{"formula": "1T-SnSSe", "case": "2D slab, 5 layers", "xc": "r²SCAN", "remark": "doubtful", "ionization potential (IP) [eV]": 5.6}
{"formula": "Cs2 F4 I2 Pd1", "sg": "C2/m", "case": "(100) face, 13.3 Å film", "xc": "GGA-PBE", "ionization potential (IP) [eV]": 6.1}
{"formula": "ordered W0.5Mo0.5Se2", "sg": "Pmmn", "case": "2D slab, 2 layers", "xc": "GGA-PBE", "ionization potential (IP) [eV]": 5.0}
{"formula": "Pb6 S5 Se1", "sg": "C2/m", "case": "(100) face, 12.8 Å film", "xc": "GGA-PBE", "ionization potential (IP) [eV]": 4.5}